First-principles data

formula; space group; expt.; method; bulk modulus [GPa]
tetragonal Nb4VBi2; I4/mmm; -; r²SCAN; 57
MgAl6GeP8; Pmn21; -; r²SCAN; 85
rhombohedral Ni(NO3)2; R-3; -; r²SCAN+U+rVV10; 27
orthorhombic Ti2CrSi6; C222; -; r²SCAN; 155
monoclinic TiO2; P2_1/m; TiO2 (phase not stated): bulk modulus 214 GPa (adiabatic); r²SCAN; 71
orthorhombic FeThO3; Pnma; -; r²SCAN+U; 168
triclinic NiCo4Te4; P-1; -; r²SCAN; 62
Ho8Mg5Ni6; P4/mbm; -; r²SCAN; 56